Calculated properties

At the r2SCAN+rVV10 level, ordered DySI0.5Cl0.5 [Pmm2, no. 25] shows a conduction-band effective mass along a of 0.43 mₑ, a m_e* along c of 0.81 mₑ and an effective mass of electrons along the crystallographic b axis of 1.9 mₑ. At the r2SCAN+rVV10 level, CsK2MoS4 [Fmm2, no. 42] shows an effective mass of electrons along the crystallographic b axis of 2.5 mₑ, a conduction-band effective mass along a of 2.6 mₑ and a m_e* along c of 3.6 mₑ.